Calculated properties

[DFT-r2SCAN] Pt [No. 225], (3 1 1) slab, stepped cleavage, slab 15.4 Å thick, in-plane lattice vectors of 2.79 and 9.24 Å, top platinum atom (remark: a lower, probably false magnetic state was set aside): Bader charge = -0.09 e, d_min(Pt-Pt) = 2.684 Å
[DFT-r2SCAN] HfC [No. 225], (1 1 1) slab, step-cut slab, t = 16.1 Å, 2D cell parameters 6.56 Å, 6.56 Å and 60°, on one side, Hf at 1.12 Å inward of the atom nearest the vacuum (remark: r2SCAN probably overstates the clean faces' magnetism; may depend on the slab's thickness): Bader charge = 1.61 e, closest Hf-C contact = 2.125 Å, atomic moment μat = 0.24 Bohr magnetons
[DFT-r2SCAN] ZnSe [No. 216], (1 1 1) slab, step-cut slab, t = 19.6 Å, 2D cell parameters 8.02 Å, 8.02 Å and 60°, Zn atom nearest the vacuum on one side (remark: may depend on the slab's thickness): Bader atomic charge (minimum of 2 unique values) = 0.76 e, q_Bader (higher of 2 distinct values) = 0.82 e, shorter of the 2 distinct Zn–Se nearest-neighbour distances = 2.349 Å, shortest Zn-Se interatomic distance, higher of 2 distinct values = 2.391 Å
[DFT-r2SCAN] Ti2N [No. 136], (1 0 0) slab, anti-rutile-type structure, 19.7 Å slab, with a stepped cut in a cell of 3.02 × 9.87 Å, on one of the slab's two faces, for the Ti atom 0.56 Å below the outermost atom (remark: r2SCAN probably overstates the clean faces' magnetism): Bader charge = 0.64 e, closest Ti-N contact = 2.023 Å, atomic moment μat = 0.39 Bohr magnetons
[DFT-r2SCAN] BAs [No. 216], (1 1 1) slab, 19.3 Å slab, cut between atomic planes 2.07 Å apart, with B outermost on one side and As on the other, reconstructed in a cell of 3.38 × 5.86 Å, on the side cut with B outermost, for the B atom 1.35 Å below the outermost atom (remark: may depend on the slab's thickness): Bader charge = 0.13 e, d_min(B-B) = 1.639 Å
[DFT-r2SCAN] PbTe [No. 225], (1 1 1) slab, 18.9 Å slab cut with a step profile, in-plane cell lengths 4.62 and 8.00 Å, Te lying 1.40 Å inward of the outermost atom (remark: may depend on the slab's thickness): Bader charge = -0.70 e, closest Te-Pb contact = 3.065 Å
[DFT-r2SCAN] Zn [P63/mmc], (11-20) surface, 15.7 Å slab, with a stepped cut in a cell of 4.52 × 9.84 Å, for the Zn atom 0.82 Å below the outermost atom (remark: may depend on the slab's thickness): Bader charge = -0.03 e, d_min(Zn-Zn) = 2.562 Å
[DFT-r2SCAN] LiTaO3 [No. 161], (10-11) slab, LiNbO3-type structure, 16.9 Å slab, stepped surface, 5.47 × 9.09 Å cell at 86°, one of the two faces, O atom 0.46 Å below the topmost atom (remark: may depend on the slab's thickness; the slab may have begun to change phase, so it may depend on the thickness): Bader charge = -1.15 e, closest O-Ta contact = 1.78 Å
[DFT-r2SCAN] VAl3 [No. 139], (1 0 1) slab, D022 structure, stepped termination, 17.0 Å slab, in-plane cell a = 4.89 Å, b = 7.21 Å, γ = 74°, V site 1.64 Å beneath the outermost atom (remark: r2SCAN probably overstates the clean faces' magnetism): Bader charge = 0.13 e, closest V-Al contact = 2.606 Å, atomic moment μat = 1.12 Bohr magnetons
[DFT-r2SCAN] Si2N2O [Cmc21], (100) surface, sinoite structure, axes c < b < a, 17.8 Å slab, a cut that shares one atomic plane's atoms between the two sides, with O outermost on both sides, reconstructed in a cell of 7.33 × 7.33 Å at 97°, on one of the slab's two faces, for the Si atom 1.23 Å below the outermost atom (remark: may depend on the slab's thickness; the clean faces are a reconstruction, which may need heat to form; the slab may have begun to change phase, so it may depend on the thickness): Bader charge = 3.09 e, closest Si-O contact = 1.688 Å
[r²SCAN+rVV10] P [No. 64], (0 0 1) slab, black-phosphorus-type structure, axes a < c < b, 17.9 Å slab, with a stepped cut in a cell of 3.30 × 10.68 Å, for the P atom 1.02 Å below the outermost atom: Bader charge = -0.02 e, d_min(P-P) = 2.253 Å